Calculations on V6CuP in P3 with SevenNet-l3i5 (machine-learned potential) (remark: doubtful: it includes the strain energy of another functional's geometry) yield an energy of formation of -0.3 eV per atom.
With DFT-LDA, we obtain for Mg4TeSeCl4 in C2/m an energy of formation of -1.7 eV per atom.
With HSE06 hybrid DFT, we obtain for CoSn in P63/mmc (remark: doubtful: it includes the strain energy of another functional's geometry) an energy of formation of 0.3 eV per atom. In experiments on CoSn (P6/mmm), the formation enthalpy is -7 kcal/mol (298 K).
With r2SCAN+rVV10, we obtain for monoclinic yttrium oxide in C2/m (remark: doubtful: it includes the strain energy of another functional's geometry) an energy of formation of -4.0 eV per atom. As measured, Y2O3 (Ia-3) has a formation enthalpy of -1907 kJ/mol (298 K).
With DFT-LDA, we obtain for AgCu2PSe4 in I-42m (remark: doubtful: it includes the strain energy of another functional's geometry) an energy of formation of 0.0 eV per atom.
Calculations on Y5ScP2As3Sb in Cm with HSE06 hybrid DFT yield an energy of formation of -1.7 eV per atom.
With DFT (PBEsol), we obtain for Be2SnGeP4 in I-4 an energy of formation of -0.3 eV per atom.
With r2SCAN-L, we obtain for Mg2Au3Ag3 in Immm (remark: doubtful: it includes the strain energy of another functional's geometry) an energy of formation of -0.2 eV per atom.
Calculations on Fe5Co4 in I4/mmm with MACE-MPA-0 (machine-learned potential) yield an energy of formation of 0.0 eV per atom.
Calculations on Ni6TiSi3Ge in Amm2 with vdW-DF-C09 (remark: doubtful: it includes the strain energy of another functional's geometry) yield an energy of formation of -0.6 eV per atom.
Calculations on Sn2Si5C in Pm with DFT (PBEsol) yield an energy of formation of 0.3 eV per atom.
With DFT (PBEsol), we obtain for Cd6Zn4Se2TeS7 in Pm an energy of formation of -0.6 eV per atom.